formula & case & theory & energy of the optimised cation relative to the vertically ionised molecule [eV] \\
\hline
gaseous Ru(EtCp) & name: (ethylcyclopentadienyl)ruthenium & ωB97M-V//ωB97X-D3(BJ) & -0.11 \\
gaseous HNO & name: nitroxyl & ωB97M-V//ωB97X-D3(BJ) & -0.38 \\